Computed values

With r²SCAN, we obtain for intermetallic Pt₂PdAl (P4/mbm) a ΔEf of -0.69 eV per atom.
Calculations on C₁₁H₇N₅ (Cc) with r2SCAN+rVV10 yield a ΔEf of 0.11 eV per atom.
With r²SCAN, we obtain for intermetallic Ag₅Al₂ (P1̄) a ΔEf of -0.04 eV per atom.
Calculations on calcium nickel rhodium oxide (CaNiRhO₄) (C2/c) with r2SCAN+U yield a ΔEf of -1.71 eV per atom.
Calculations on zirconium aluminum germanide (Zr₂AlGe₃) (Amm2) with r²SCAN yield a ΔEf of -0.64 eV per atom.
With r2SCAN+rVV10, we obtain for zinc tin fluoride (ZnSn₂F₆) (C2/m) a ΔEf of -2.40 eV per atom.
With r2SCAN+rVV10, we obtain for NH₄B₆PO₁₀(OH)₄·H₂O (P1̄) a ΔEf of -1.86 eV per atom.
With r²SCAN, we obtain for barium magnesium ruthenium oxide (Ba₃MgRu₂O₉) (P3̄m1) a ΔEf of -2.33 eV per atom.